Calculated properties

An O atom (bonded to 3 Ga at 1.87 to 1.95 Å) (the higher in coupling of 2 such) in amorphous Ga-Zn-O with Ga:Zn = 5:1 (pristine structure from quench run 3) was studied in LAK on r2SCAN geometries (remark: such values missed their lab check; a learned potential made the glass), where its ¹⁷O NMR quadrupolar coupling parameter C_Q equals 4.52 MHz.
the gas-phase protolysis TaH3Cp2 + HBr → TaH2Cp2Br + H2 was studied in ωB97X-D3(BJ), where its activation entropy ΔS‡ at 298 K and 1 bar for the singlet pathway from isolated reactants equals -123.5 J/(mol K) and its zero-point energy correction to the activation enthalpy from separated reactants (singlet pathway) equals 4.3 kJ mol⁻¹.
Within r2SCAN with a full core hole, a random O atom in In-Ga-Zn oxide (amorphous, 1:3:2 metal atomic ratio) (no defects) (remark: such values missed their lab check; a learned potential made the glass) is found to have a centroid of the O K-edge X-ray absorption spectrum from 528 to 548 eV, broadened by 1 eV, aligned to the experimental peak of ZnO and averaged over the 4 O sites coordinated by 1 Ga and 2 Zn of 538.64 eV, a centroid of the O K-edge X-ray absorption spectrum from 528 to 548 eV, broadened by 1 eV, aligned to the experimental peak of ZnO and averaged over the 3 O sites coordinated by 1 Ga and 3 Zn of 539.01 eV, a centroid of the O K-edge X-ray absorption spectrum from 528 to 548 eV, broadened by 1 eV, aligned to the experimental peak of ZnO and averaged over the 4 O sites coordinated by 2 In and 1 Ga of 538.41 eV, a centroid of the O K-edge X-ray absorption spectrum from 528 to 548 eV, broadened by 1 eV, aligned to the experimental peak of ZnO and averaged over the 7 O sites coordinated by 1 In and 2 Ga of 538.70 eV, a center of gravity of the O K-edge absorption from 528 to 548 eV (mean of the 5 sites coordinated to 1 In, 1 Ga and 1 Zn, with 1 eV broadening, energy scale calibrated to the measured ZnO peak) of 538.63 eV and a centroid of the O K-edge X-ray absorption spectrum from 528 to 548 eV, broadened by 1 eV, aligned to the experimental peak of ZnO and averaged over the 3 O sites coordinated by 1 In and 3 Zn of 538.48 eV.
The etch step *Ga + *SbH2 + HBr(g) → *Ga-Br + SbH3(g) (HBr turning SbH2 into SbH3; once the site has reacted with 2 HBr) on bare (110) surface of GaSb (periodic slab with a lateral area of 1.58 nm²) was studied in HSE06-D3(BJ)//r2SCAN+rVV10 (remark: not checked against measurements; a better way to the gas may need less), where its desorption energy of the gas-phase product equals 1.12 eV.
Within rev-vdW-DF2 on r2SCAN+rVV10 geometries, a lone Ru atom on a free-standing graphene membrane with a 21.8° tilt grain boundary consisting of pentagons and heptagons (remark: not checked against measurements) is found to have a permeation barrier across the sheet, referenced to the lowest-energy site of 4.25 eV.
A Zn atom (bonded to 4 W of the surface) of the adsorbed product of the step ZnEt* → Zn* + Et* (earlier: ZnEt2 dissociates at its bond to Et) on pristine W(110) (surface concentration Γ = 0.88 nm⁻²) was studied in r2SCAN ΔSCF on r2SCAN+rVV10 geometries (remark: its lab check passed, but had no case like this; its calibration, in a metal, may not carry over; the product may have lower forms), where its Zn 2p3/2 core-level binding energy (CLBE, Fermi-level reference, aligned to one measured peak) equals 1021.03 eV.
Within PBEsol, an Au self-adatom at a close-packed step on Au(100) (remark: the same calculation in r2SCAN+rVV10 missed its lab check on metal adatoms) is found to have an atomic adsorption energy at the ascending step edge, relative to the free atom (negative if bound) of -3.524 eV.
Within HSE06 ΔSCF on r2SCAN+rVV10 geometries, a C atom (in C8H19MoN2S; bonded to 3 H and C; one of 6 alike) of the adsorbed product of the step O-Mo(NtBu)2(NMe2)* + H2S → O-Mo(NtBu)2(SH)* + HNMe2 (earlier: Mo(NtBu)2(NMe2)2 binds at O-H and loses NMe2 as HNMe2) on α-cristobalite SiO$_2$(101) slab with single (Q3) silanols at a coverage of 4.9 nm⁻² (surface concentration Γ = 0.61 nm⁻²) (remark: its lab check passed, but had no case like this; the product may have lower forms) is found to have a BE(C 1s) relative to E$_{vac}$ of the surface prior to adsorption (single-line experimental calibration) of 290.08 eV.
Within rev-vdW-DF2, an ordered monolayer of the alcohol C10H5F17O (R-OH → RO* + H*, R = 1H,1H,2H,2H-perfluorodecyl, H* on a surface anion) on bare tetragonal SrTiO3(001), SrO-ended (grafting density 2.2 molecules/nm², 2 per simulation cell) (remark: this kind of calculation missed its lab check) is found to have a SAM thickness (uncoated surface's top atom to molecules' top atom, H atoms excluded) of 10.1 Å.
Within r2SCAN, an O atom (bonded to 4 Zn; 2.82 Å from the defect) at an O vacancy (charge 0; the missing O was bonded to 1 Ga and 2 Zn; nearest metals Zn at 1.6 Å, Zn at 1.6 Å, Ga at 1.6 Å, Zn at 3.2 Å and Zn at 3.4 Å) in amorphous Ga-Zn-O with Ga:Zn = 1:5 (remark: not checked against measurements; a learned potential made the glass; with the core hole its sign may differ) is found to have an initial-state oxygen 1s core-electron binding energy minus its mean value in the film without defects of -0.05 eV and an O 1s binding energy shift in the initial-state approximation, relative to the same atom without the defect of 0.19 eV.
the reaction MoHCp(CO)3* → MoH(cyclo[CCHCHCHCH])(CO)3* + H* on Mo(110) precovered with 9.1 CO per nm² (simulation cell of 1.75 nm² in the surface plane) was studied in harmonic transition-state theory on RPBE//rev-vdW-DF2 (remark: the barrier may be too high, as the path starts above the reactants' lowest state; a lower path, on which other bonds change too, may exist; may be too fast, as any rise to the separated fragments isn't counted), where its log₁₀ of the forward rate constant k$_f$ (s⁻¹) at 200 °C equals -19.4, its log₁₀ of the forward rate constant k$_f$ (s⁻¹) at 300 °C equals -13.6 and its log₁₀ of the forward rate constant k$_f$ (s⁻¹) at 400 °C equals -9.6.
Within harmonic transition-state theory on RPBE//rev-vdW-DF2, the reaction Ru(PhEt)* → Ru(cyclo[C(CH2CH2)CHCHCHCHCH])* + H* on Ru(10-15) precovered with 13.3 O per nm² (1.35 nm² cell, PhEt: ethylbenzene) (remark: the surface itself rearranges; the search may have missed a lower arrangement of the layer) is found to have a log₁₀ of the forward rate constant k$_f$ (s⁻¹) at 200 °C of -14.7, a log₁₀ of the forward rate constant k$_f$ (s⁻¹) at 300 °C of -10.1 and a log₁₀ of the forward rate constant k$_f$ (s⁻¹) at 400 °C of -6.9.
Within rev-vdW-DF2, SiHCl$_3$* dissociation to SiCl$_3$* and H* on the Co/Si-terminated CoSi(100) surface at a preadsorbed CH$_2$CHCH$_2$ coverage of 3.4 nm⁻² (simulation cell of 1.17 nm² in the surface plane) (remark: this method missed its lab check on clean surfaces' barriers; the layer rearranges into a higher form than its reference, and a lower one may exist; the clean surface's value is doubtful) is found to have a transition-state energy relative to that on the clean surface, both referenced to the gas phase of 0.41 eV.
Within binary-encounter-Bethe (BEB) theory on G0W0 levels//ωB97X-D3(BJ), gaseous PHF2 (name: difluorophosphine) (remark: not checked against measurements) is found to have an electron energy at the ionization cross section maximum of 96 eV.
Within DD-r2SCAN, O on N's site next to S on N's site in wurtzite GaN (space group P63mc) (net spin 1 μB at charge +1 and 0 μB at charge 0) (remark: one charge is never the lowest (negative U); the pair isn't bound at some charges; such values missed their lab check) is found to have a vertical optical transition energy for electron ionization at q = 0 of 1.84 eV and a photon energy of vertical emission on hole capture at charge 0, if radiative of 1.85 eV.
Within PBEsol, polar orthorhombic (Pca21) Hf$_{0.5}$Zr$_{0.5}$O$_2$ with Ti on 12.5% of the cation sites (uniform cation-plane-crossing switching path through Pbcm (oxygen crosses), (001) film, ε$_{biax}$ = -2%, one quasirandom Hf$_{14}$Zr$_{14}$Ti$_4$O$_{64}$ cell) (remark: the same calculation in r2SCAN+rVV10 missed its lab check; real films switch at far lower fields) is found to have an intrinsic switching field from the maximum slope of the energy path, forward of 13.7 MV/cm and an ideal coercive field from the steepest point of the switching energy profile, backward of 13.7 MV/cm.
W on Hf's site next to interstitial H in HfZrO4 (space group Pc) (net spin 2 μB at charge -1 and 1 μB at charge -2, in a metastable form at charge -1) was studied in HSE06 (remark: the host also self-traps holes; such barriers missed their lab check, and real ones can be far lower), where its E$_b$ (Marcus), hole capture, q = -2 equals 2.32 eV.
ZnSe (F-43m) with Li on 6.25% of the Zn sites (1.4×10²¹ cm⁻³) (periodic array of neutral dopants, at the undoped r2SCAN lattice, no spin-orbit coupling) was studied in LAK on r2SCAN geometries (remark: not checked against measurements), where its ratio of doped to pristine band group velocity at the Fermi level, with supercell folding corrected for equals 0.94, its unfolded spectral weight at the Fermi level equals 93 %, its Li character of the band at the Fermi surface equals 0.9 % and its fraction of the band on the replaced host atom prior to doping, at the Fermi surface equals 1.5 %.
Within r2SCAN on PBEsol geometries, Pd randomly substituted for Ti in orthorhombic TiSi$_2$ (titanium disilicide) (space group Fddd) (36% of Ti sites, equivalent to 11.9 per 100 total lattice sites) is found to have an estimated relative weight of Ti states in the Fermi-level PDOS of 55 %, an estimated relative weight of Si states in the Fermi-level PDOS of 26 % and an estimated relative weight of Pd states in the Fermi-level PDOS of 20 %.
Within harmonic transition-state theory on r2SCAN+rVV10//rev-vdW-DF2, the reaction Ir(EtCp)(cod)* → Ir(cyclo[CCH2CH2CHCHCH2CH2CH])(EtCp)* + H* on Ir(111) (cod: 1,5-cyclooctadiene) (remark: the same calculation in rev-vdW-DF2 missed its lab check on barriers; an adsorbate's ring lies on the surface, and has nearly left its metal) is found to have a common logarithm of the rate constant of the back reaction in s⁻¹ per site, at 300 °C and unit coverages of -15.0.
the complex of InClF2 with SiCl3F formed when InF3 and SiCl4 exchange ligands in the gas phase (singlet) was studied in PBE0-D3(BJ)//ωB97X-D3(BJ) (remark: not checked against measurements), where its enthalpy minus the summed enthalpies of the isolated reactants, all at 298 K equals -142.1 kJ mol⁻¹.
A Mg$_{\mathrm{Al}}$-N$_{\mathrm{O}}$ pair in sapphire (aluminium oxide) (charge -1, spin 1/2, about C1 symmetry, nucleus: O with 4 Al at 1.85 to 1.98 Å, 2.63 Å from the atom with the most spin) was studied in DD-PBE0 on HSE06 geometries, where its a$_{iso}$(¹⁷O) equals -10.2 MHz, its anisotropic ¹⁷O hyperfine coupling constant b (A∥ = a + 2b) equals -5.18 MHz, its eQV_zz/h at the ¹⁷O nucleus equals 2.48 MHz and its atomic spin population (Voronoi partitioning) equals 0.028 electrons.
An In$_{\mathrm{Ga}}$-Zn$_{\mathrm{Ga}}$ pair in beta-gallia (charge -1, on the Ga site with 6 O at 1.94 to 2.07 Å, atom: Zn with 6 O at 1.99 to 2.24 Å, part of the defect) was studied in PBEsol ΔSCF on r2SCAN geometries (remark: such values missed their lab check, which had only other elements), where its Zn 2p XPS chemical shift vs. Zn on the Ga site (q = -1) equals 0.02 eV.
*Mo(HBr)(NH)Br → *Mo(NH)Br + *HBr on β-Mo$_2$N(001) (Mo/N-terminated) was studied in harmonic transition-state theory on rev-vdW-DF2 (remark: this method missed its lab check on barriers), where its common logarithm of the rate constant of the back reaction in s⁻¹ per site, at 300 °C and unit coverages equals 5.1.
Within DD-PBE0, H_O (one H on an O site) in amorphous In-Hf-Zn oxide with In:Hf:Zn = 3:1:2 (averaged over sites) (remark: a learned potential made the glass; not checked against measurements; leaves out levels buried in the valence band, so may be too shallow; some of its traps are shallow in r2SCAN, and may ionise in a larger cell) is found to have an occupied KS defect level relative to the CBM, charge state -1 of -1.90 eV.
Within RPBE on r2SCAN geometries, the recoil ejection of SiCl from the surface of β-Si3N4(0001) with 6.0 NH2 and 6.0 NH per nm², then modified (NH2 replaced by Cl: 0.7 per nm²) (SiCl recoiling as a unit along the outward normal, bound to the surface by 3 Si–N bonds, its Si initially 2.30 Å below the uppermost atom, 1.50 nm² supercell at 0 K) (remark: not checked against measurements) is found to have an unrelaxed removal energy of neutral SiCl (all atoms fixed) of 11.39 eV.
S$_{\mathrm{C}}$ in diamond (carbon) (total magnetization (μB): 0 for q = 0, 1 for q = -1) was studied in r2SCAN (remark: a lower electronic state was found; one charge would lose its carrier to a band; such barriers missed their lab check, and real ones can be far lower), where its classical e⁻ capture barrier (CCD curve crossing, q$_{initial}$ = 0) equals 0.09 eV and its Marcus barrier for electron capture in charge state 0 equals 0.09 eV.
Within LAK on r2SCAN geometries, an In atom (with a share of the trapped electrons; neighbours O at 2.18, 2.23, 2.25, 2.26 and 2.34 Å; nearest metal In at 2.78 Å; 1.97 Å from the defect) at an O vacancy with one H 2.3 Å away (charge -1; as H on metal; the missing O was bonded to 3 In; the metals nearest to the vacant site are In at 1.3 Å, In at 2.0 Å, In at 2.5 Å, In at 3.7 Å and In at 3.8 Å) in amorphous In-Ga oxide (In:Ga = 3:1) (remark: such values missed their lab check, which had only other elements; a learned potential made the glass; the structure isn't a minimum in HSE06; it may ionize in a larger cell; metals trap two of the electrons, and in HSE06 such forms are almost never as stable as charge +1) is found to have a ¹¹⁵In quadrupolar coupling constant C_Q of -196 MHz and a quadrupolar asymmetry of 0.72.
Fe_4 cluster on the hydroxylated (-111) surface of monoclinic HfO$_2$ with 2.3 nm⁻² terminal OH and 2.3 nm⁻² bridging OH (before reaction with the surface) was studied in HSE06+D3(BJ)//r2SCAN+rVV10 (remark: the same calculation in r2SCAN+rVV10 missed its lab check), where its E(heaped or upright) − E(flat-lying) equals 0.53 eV.
anatase TiO2 with 4 P for Ti and 1 Ti vacancy in 12 formula units (lowest arrangement found, stress-free, space group P1, the ideal anatase cell's axes a ≤ b, single domain at 0 K and fixed strain) was studied in PBEsol (remark: the same calculation in r2SCAN+rVV10 missed its lab check; the anatase cell is partly reconstructed), where its average total (electronic + ionic) dielectric constant equals 21.8, its static ε$_r$ (E ∥ a) equals 20.1, its static permittivity in the b direction equals 28.9 and its ε$_c$(0) equals 16.3.
Within ωB97M-V//ωB97X-D3(BJ), the gas-phase dissociative ionization Pd(OH)(Me-amd) + e⁻ → Pd(OH) + Me-amd⁺ (rearranged) + 2 e⁻ (Me-amd: N,N'-dimethylacetamidinato) (remark: not checked against measurements) is found to have an E$_{th}$ (thermochemical, 0 K) of 10.75 eV.
Within rev-vdW-DF2, the reaction H2* → 2 H* on Al-terminated RuAl(100) precovered with 3.7 N(CH3)2 per nm² (simulation cell of 1.07 nm² in the surface plane) (remark: the layer has a lower arrangement that the search missed; counts from the reactant's rearranged layer) is found to have a d(H–H) at the saddle point for the bond being cleaved of 1.06 Å, an absolute value of the transition-state imaginary frequency, frozen slab of 1189 1/cm, a q$_{ads}$(TS), net Bader charge of -0.55 e and a zero-point energy correction to the forward activation energy of -0.01 eV.